formula & space group & system & method & remark & result \\
\hline
NpCo$_{2}$ & Fd$\bar{3}$m, #227 & - & LDA & - & total magnetic moment per atom 0.58 μB/atom \\
Zr2MnRh & P4/mmm & P4/mmm order with 33% unlike pairs & r2SCAN & - & near-Fermi-level density of states (DOS, window half-width ≈ 0.4 eV) 0.392 states/eV per atom \\
RhPtCu2Al2 & Fmm2 & - & BLYP & doubtful: it includes the strain energy of another functional's geometry & formation energy -0.26 eV per atom \\
C$_{24}$H$_{14}$N$_{2}$O$_{2}$Te$_{2}$ & P2$_{1}$/c, #14 & - & revTPSS & doubtful & harmonic mean of the directional hole effective masses 4.471 m_0 \\